Task: estimate the r2SCAN+rVV10 result for Sr2GaSbAs (P21/m).
Answer: mean Bader effective charge QB of Sr 1.41 e, mean Bader effective charge QB of Ga -0.15 e, mean Bader effective charge QB of Sb -1.12 e and mean Bader effective charge QB of As -1.54 e

Task: estimate the r2SCAN+rVV10 result for K6IBr5 (C2/m).
Answer: mean Bader effective charge QB of K 0.84 e, mean Bader effective charge QB of I -0.81 e and mean Bader effective charge QB of Br -0.84 e

Task: estimate the r2SCAN+rVV10 result for Ba2PtSi (R3m).
Answer: mean Bader effective charge QB of Ba 0.86 e, mean Bader effective charge QB of Pt -1.52 e and mean Bader effective charge QB of Si -0.19 e

Q: What does r²SCAN give for strontium lutetium oxide (SrLu2O4) (Fd-3m)?
A: The mean Bader effective charge QB of Sr is 1.59 e, the mean Bader effective charge QB of Lu is 2.16 e and the mean Bader effective charge QB of O is -1.48 e.

Q: What does r²SCAN give for Ti2CoZn2 (I4/mmm)?
A: The mean Bader effective charge QB of Ti is 1.15 e, the mean Bader effective charge QB of Co is -1.34 e and the mean Bader effective charge QB of Zn is -0.48 e.

Task: estimate the r²SCAN result for AgScGeS3 (Cmcm).
Answer: mean Bader effective charge QB of Ag 0.35 e, mean Bader effective charge QB of Sc 1.87 e, mean Bader effective charge QB of Ge 0.89 e and mean Bader effective charge QB of S -1.04 e

Task: estimate the r²SCAN result for ScMg4Rh5 (P4/mmm).
Answer: mean Bader effective charge QB of Sc 1.55 e, mean Bader effective charge QB of Mg 1.58 e and mean Bader effective charge QB of Rh -1.58 e

Task: estimate the r²SCAN result for Ba3Sr3AuZn2 (Imm2).
Answer: mean Bader effective charge QB of Ba 0.94 e, mean Bader effective charge QB of Sr 1.05 e, mean Bader effective charge QB of Au -2.41 e and mean Bader effective charge QB of Zn -1.77 e

Task: estimate the r²SCAN result for La3MnGa3 (C2/m).
Answer: mean Bader effective charge QB of La 1.23 e, mean Bader effective charge QB of Mn 0.05 e and mean Bader effective charge QB of Ga -1.25 e

Task: estimate the r²SCAN result for MoCoZn2 (P4mm).
Answer: mean Bader effective charge QB of Mo 0.35 e, mean Bader effective charge QB of Co -0.28 e and mean Bader effective charge QB of Zn -0.03 e

Q: What does r2SCAN+rVV10 give for Cs3SI (Pnma)?
A: The mean Bader effective charge QB of Cs is 0.77 e, the mean Bader effective charge QB of S is -1.48 e and the mean Bader effective charge QB of I is -0.81 e.

Task: estimate the r2SCAN+rVV10 result for Rb2Pu2TiSe6 (C2/m).
Answer: mean Bader effective charge QB of Rb 0.81 e, mean Bader effective charge QB of Pu 1.72 e, mean Bader effective charge QB of Ti 1.77 e and mean Bader effective charge QB of Se -1.14 e

Task: estimate the r²SCAN result for NdMn2Si2 (I4/mmm).
Answer: mean Bader effective charge QB of Nd 1.52 e, mean Bader effective charge QB of Mn 0.33 e and mean Bader effective charge QB of Si -1.09 e

Q: What does r²SCAN give for ZrCu4 (I4/m)?
A: The mean Bader effective charge QB of Zr is 1.55 e and the mean Bader effective charge QB of Cu is -0.39 e.

Q: What does r²SCAN give for La7Pd3 (P63mc)?
A: The mean Bader effective charge QB of La is 0.79 e and the mean Bader effective charge QB of Pd is -1.84 e.

Q: What does r²SCAN give for CaTiTeO6 (P312)?
A: The mean Bader effective charge QB of Ca is 1.69 e, the mean Bader effective charge QB of Ti is 2.36 e, the mean Bader effective charge QB of Te is 3.45 e and the mean Bader effective charge QB of O is -1.25 e.